| Crystal | Symmetry | System | Functional | Donor level below the CBM [eV] | E_A − E_V [eV] | Depth of the defect's deepest level from the nearer band edge [eV] |
|---|---|---|---|---|---|---|
| BaSi5BO2N7 | P1, #1 | Ar in an interstitial position | r2SCAN, against HSE06's band edges | 4.33 | 4.72 | 1.11 |